Simulation summary

Formula & Symmetry & Case & Method & Remark & Result \\
\hline
Nb$_{2}$W$_{2}$S$_{7}$Te & No. 156 & Sb$_\text{W}$ (site 2 of 2), 1 in 6 & r2SCAN+D3(BJ) & - & lattice constant a 3.348 Å; lattice constant c 24.86 Å; mean distance from the doped site to its 6 nearest neighbours 2.641 Å; change in volume per atom 3.461 % \\
Ba$_{5}$Sr$_{4}$ & No. 139 & - & DFT-HSE06 & doubtful: it includes the strain energy of another functional's geometry & formation energy 0.0 eV/atom \\
Hf$_{5}$CN$_{4}$ & No. 139 & neutral V$_\text{Hf}$ (next to 4 C and 2 N), 50-atom cell & BEEF-vdW & - & density of states within about 0.4 eV of the Fermi level 0.247 states/eV per atom \\
Ca$_{3}$ZnO$_{4}$ & No. 31 & N$_\text{O}$ (site 3 of 3), 1 in 16 & DFT-r2SCAN & - & net spin moment of the cell 1 μB; largest spin moment on one atom 0.694 μB \\